DFT results

[MACE-MPA-0 (machine-learned potential)] orthorhombic Y₂Fe₃CoGe₄ (space group C222): min. optical phonon freq. at Γ (imag. as negative) = 50.48 cm⁻¹
[MACE-MPA-0 (machine-learned potential)] MnOs4Co2Pd (space group I4/mmm): min. optical phonon freq. at Γ (imag. as negative) = -142.4 cm⁻¹
[PET-MAD-S 1.6 (machine-learned potential)] trigonal In₃AlGa₂N₃Sb₃ (space group P31m): min. optical phonon freq. at Γ (imag. as negative) = 69.38 cm⁻¹
[r2SCAN+D3(BJ)] tetragonal Nb₅Se₂ (space group I4/mmm): min. optical phonon freq. at Γ (imag. as negative) = 23.33 cm⁻¹
[DFT (PBEsol)] tetragonal YCdAsO (space group P4/nmm): min. optical phonon freq. at Γ (imag. as negative) = 45.98 cm⁻¹
[PET-MAD-S 1.6 (machine-learned potential)] tetragonal BaZnGa₂Ge (space group I4̄m2): min. optical phonon freq. at Γ (imag. as negative) = 37.75 cm⁻¹
[DFT (PBEsol)] tetragonal MnCo₃Pd₂Ni₂ (space group P4̄m2): min. optical phonon freq. at Γ (imag. as negative) = 120.9 cm⁻¹
[PET-OMat-S (machine-learned potential)] orthorhombic NiCo₂Si₂ (space group Pmma): min. optical phonon freq. at Γ (imag. as negative) = 42.13 cm⁻¹
[PET-OMat-S (machine-learned potential)] CdZn3S3Te (space group R3m): min. optical phonon freq. at Γ (imag. as negative) = 59.03 cm⁻¹
[PET-OMAD-S (machine-learned potential)] orthorhombic RuPtCu₂Al₂ (space group Fmm2): min. optical phonon freq. at Γ (imag. as negative) = -76.05 cm⁻¹
[PET-OMat-S (machine-learned potential)] tetragonal Pt₄AuNi₅ (space group P4/mmm): min. optical phonon freq. at Γ (imag. as negative) = 42.55 cm⁻¹
[EAM (force field)] monoclinic Fe₃Pt₈ (space group C2/m): min. optical phonon freq. at Γ (imag. as negative) = 55.42 cm⁻¹